Simulation summary

1. orthorhombic MgHf2N3 in Pnma, No. 62: r2SCAN G 183 GPa, elastic modulus (E) 439 GPa
2. orthorhombic YCu3 in Cmcm, No. 63: r2SCAN volume per atom 16 Å³ per atom
3. hexagonal HfZr3 in P6_3/mmc, No. 194: PBEsol ΔH_f 0.0 eV per atom
4. tetragonal Ba3Fe2O6 in I4/mmm, No. 139: HSE06 calculated smallest direct gap 3.17 eV
5. rhombohedral Tm4S3 in R-3m, No. 166: phonons alone in r2SCAN, at 300 K electron λ_mfp (300 K, r2SCAN) 5.4 nm
6. monoclinic ZrCu in Cm, No. 8: r2SCAN ρ_calc 7.40 g cm⁻³, formation energy with respect to competing phases 21 meV/atom, atomization energy per atom 4.93 eV per atom, DOS at E_F 0.87 per eV per atom; vs measured: ZrCu (amorphous): density = 7.404 g/cm³
7. trigonal Li2ZrP2 in P-3m1, No. 164: r2SCAN magnetic moment per atom 0.0 Bohr magnetons per atom
8. B2 YAl(310) surface: r2SCAN electron work function 3.4 eV
9. hexagonal YRh3B2 in P6/mmm, No. 191: r2SCAN ΔH_f -0.8 eV per atom
10. YAlSe3 in Pm: HSE06 calculated band gap 2.5 eV
11. PrSmTe3 in Pnma: HSE06 (remark: 4f levels left out) calculated band gap 0.5 eV
12. alpha-quartz-type gallium orthoarsenate in P3_121, No. 152: r2SCAN G 23 GPa, elastic modulus (E) 57 GPa